Simulation summary

Compound, Space group, Case, Functional, E_surf [J/m^2]
ordered Cd0.2Zn0.8S, I-4, (100) face, r2SCAN meta-GGA, 0.70